HfSSe, ultrathin sheet, strained -1% along both in-plane axes / DFT (r2SCAN) / IP: 6.04 eV